Within PBEsol+D3(BJ), a lanthanum-on-strontium substitution in orthorhombic Ag2Sr in #74 (25% La doping) is found to have an electronic DOS in a window of about ±0.4 eV centered on the Fermi energy of 0.510 states/eV per atom.

An antimony-on-germanium substitution in tetragonal ordered Sn0.5Ge0.5S2 in #88 (substituted fraction x = 1/10) was studied in revPBE+D3(BJ) (remark: doubtful: it includes the strain energy of another functional's geometry), where its substitution energy E_sub equals 1.6 eV.